## GdZnTl (P6_3/mmc)
DFT-r2SCAN results
formation energy: -0.39 eV per atom

## GaAl2As3 (Cc)
r2SCANh results
formation energy: -0.59 eV per atom

## SnSbSe (C2/m)
rev-vdW-DF2 results
formation energy: -0.12 eV per atom

## CdAlSbTe (R3m)
HSEsol results
formation energy: -0.38 eV per atom